First-principles data

gas-phase dissociative electron attachment e⁻ + SnMe3(NHtBu) → SnMe2(NHtBu)⁻ + CH3 by r2SCAN-D4//ωB97X-D3(BJ) (remark: not checked against measurements) => 0 K thermochemical limit for the reaction 0.91 eV
ion-pair production in the gas phase (e + MoOCl4 → MoCl4⁺ + O⁻ + e) by r2SCAN-D4//ωB97X-D3(BJ) (remark: not checked against measurements) => 0 K thermochemical limit for the reaction 12.10 eV